Calculated properties

According to ωB97M-V/SMD//B3LYP-D4, the aqueous cleavage of the Si-O bond of Si(OSiH3)2F-OSiH3 (a cluster model of SiO2) by water (helped by NH4⁺) (3 further explicit waters, etchant at 1 mol/L, associative path) (remark: this method missed its lab check) has an electronic energy of the third intermediate relative to the separated reactants (adduct) of -14.5 kJ/mol, an electronic energy of the fourth transition state relative to the separated reactants (Si-O breaks) of -13.5 kJ/mol and an electronic energy of the product complex relative to the separated reactants of -32.7 kJ/mol.
According to spin-polarized r²SCAN+rVV10 on geometries relaxed without spin, a short-circuited MIM structure (insulator: wurtzite AlN(0001), electrodes: TiN(110)) (8 cation planes thick, rock-salt TiN strained to fit the film, abrupt single-domain model) (remark: the same calculation in HSE06 missed its lab check; the electrode is strained by up to 6.0%) has an electron barrier (interface that the polarization points away from) of 3.55 eV, an electron barrier (interface that the polarization points toward) of 2.00 eV, a hole barrier (interface that the polarization points away from) of 1.34 eV and a hole barrier (interface that the polarization points toward) of 2.88 eV.
According to r²SCAN+rVV10//rev-vdW-DF2, Al(CH3CH(CH2)CH3)2F* → Al(CH3CH(CH2)CH3)2* + F* on the Al/Co-terminated CoAl(110) surface (remark: the same calculation in rev-vdW-DF2 missed its lab check; only an estimate, as no saddle converged; the slab's lower magnetic state isn't used) has an activation barrier from the adsorbed reactant of 0.43 eV and an energy of the transition state relative to the gas-phase reactant of -1.81 eV.
According to rev-vdW-DF2, the elementary step Al(N(CH3)2)Cl* → N(CH3)2* + AlCl* over NiAl(110) (Al/Ni-terminated) (remark: this method missed its lab check) has an activation barrier from the adsorbed reactant of 1.05 eV.
At the RPBE//r²SCAN+rVV10 level, the reaction MoCl5 → MoCl4* + Cl* (dissociative adsorption) on clean W(110) (1.13 nm² cell) (remark: not checked against measurements) shows an adsorption energy before reaction (negative if bound) of -4.14 eV, a reaction energy (from the separated reactants to the product) of -4.33 eV and a reaction energy (from the separated reactants to the product, at the best site found) of -4.77 eV.
At the ωB97M-V//ωB97X-D3(BJ) level, MoO2⁻ formation by electron attachment to gas-phase MoO2H with loss of a neutral hydrogen atom (remark: not checked against measurements) shows a thermochemical threshold energy at 0 K of 0.94 eV.
At the LAK ΔSCF on r²SCAN geometries level, a Ti atom (bonded to 1 O at 2.05 Å and 5 N at 2.07 to 2.23 Å; in the electrode's outer plane) in a stack of TiN(001)/m-HfO2(010)/TiN(001) stack (remark: atoms' shifts narrowly missed their lab check; one small model of the interface; the stack has a lower, rebuilt form) shows a core-level Ti 2p3/2 binding energy (from the Fermi level, calibrated to one measured line) of 455.52 eV and a core-level Ti 2p binding-energy shift (relative to the mean line inside the electrode) of 0.56 eV.
According to DD-PBE0, Cl at an interstitial site in a-InGaZnO4 (at a site where it rests at charge -1 as a chloride ion, with Cl bonded to In at 2.57 Å, In at 2.81 Å, In at 2.93 Å, Fermi level at the conduction band minimum, against ½Cl2) (remark: a learned potential made the glass; not checked against measurements; one site in one model; includes a lasting rearrangement of the glass) has a formation energy (charge -1) of -1.57 eV.
According to r²SCAN+rVV10, the reaction O-H* + HfCl4 → O-HfCl3* + HCl at a full inhibitor layer of acetic acid (bound by AcOH + OH* → C2H3O2* + H2O; 3.4 per nm²), less one molecule per cell, on amorphous WO3 with 4.1 OH per nm² (a model of tungsten's native oxide) (1.46 nm² cell) (remark: one patch of a glass that a learned potential made) has a reacting H-Cl distance at the transition state of 1.32 Å, a reacting Hf-O distance at the transition state of 2.14 Å, a reacting O-H distance at the transition state of 1.86 Å and a reacting Hf-Cl distance at the transition state of 2.80 Å.
According to r²SCAN on r²SCAN+rVV10 geometries, reacted SiF4 (split into F3Si (on Si) and F (on Si)) on Si(100)-p(2×2) (clean, buckled dimers) (coverage 0.85 per nm²) (remark: other products may be lower) has a shift of the vacuum level by the adsorbate (relative to the adsorbate-free surface) of 0.43 eV.
According to r²SCAN, hafnium oxide [P21/c, no. 14] (baddeleyite structure, axes a < b < c, β = 100°, in tension along [100], other stresses relaxed) (remark: on a coarse k-mesh that may miss the band edges) has a band gap (at r2SCAN's highest stress) of 3.89 eV.
According to transition-state theory on optB88-vdW//r²SCAN+rVV10, the reaction Mo(CO)6 → Mo(CO)5* + CO at a full inhibitor layer of benzenethiol (bound by PhSH + NH2* → C6H5S* + NH3; 3.4 per nm²), less one molecule per cell, on amorphous Si3N4 with 4.3×10¹⁴ cm⁻² NH2 and 4.3×10¹⁴ cm⁻² NH (1.16 nm² cell, gas at 10 Pa) (remark: not checked against measurements; an unconfirmed saddle; its edge-sharing tetrahedra may be unusually reactive; one patch of a glass that a learned potential made; the slab has a lower form; with estimated vibrations) has a Arrhenius activation energy of the reaction from the adsorbed state (250 °C) of 1.34 eV, a log10 of the rate constant of the reaction from the adsorbed state in s⁻¹ (250 °C) of -1.1, a log10 of the reverse rate constant in s⁻¹ (250 °C) of 4.4 and a log10 of the reaction probability per collision (250 °C) of -12.2.